Calculated properties

With r²SCAN, we obtain for VCa₂SbO₆ (Cmc2₁) a heat of formation of -2.72 eV per atom. Calculations on SnSe₂ (P4₂/nmc) with r²SCAN+rVV10 yield a magnetic moment per atom of 0.00 μ_B/atom. With r²SCAN+U+rVV10, we obtain for NaFeCO₆Se (011̄8) (R3) (remark: perhaps lowered by a distortion) a surface energy of 0.55 J/m². Calculations on Nb₁₂Ta₇N₂₀ (011̄2) (R3̄m) with r²SCAN yield a surface energy of 2.45 J/m². With r²SCAN+rVV10, we obtain for MnBi₁₀Te₇ (C2/m) a ρ_calc of 8.28 g/cm³, a decomposition energy (negative if stable) of 24 meV atom⁻¹, an E_coh per atom of 2.78 eV per atom and an electronic density of states at the Fermi level N(E_F) of 0.02 per eV per atom. With r²SCAN, we obtain for AlV₁₆Si₁₄As₁₇ (Cmm2) an atomic volume of 14.4 Å^3/atom. With r²SCAN, we obtain for AuWTa₂ (P4/mmm) a magnetic moment per atom of 0.00 μ_B/atom. Calculations on GdY₂Sc₃O₁₂ (P1) with r²SCAN (remark: the magnetic order is undecided) yield a site magnetic moment (max.) of 6.86 Bohr magnetons and an energy advantage of parallel spin alignment over the best alternative arrangement of -1 meV per magnetic atom. Calculations on Au₂K₄Se (I4/mmm) with r²SCAN+rVV10 yield a ρ_calc of 4.58 g/cm³, a decomposition energy (negative if stable) of 43 meV atom⁻¹ and an E_coh per atom of 2.66 eV per atom. Calculations on As₈SeS₅ (P1) with r²SCAN+rVV10 yield a bulk modulus of 11 GPa. Calculations on AlCuF₆ (R3̄) with r²SCAN yield a calculated band gap of 2.00 eV. Calculations on MgRaCl₄ (I4₁/a) with r²SCAN+rVV10 yield a magnetic moment per atom of 0.00 μ_B/atom.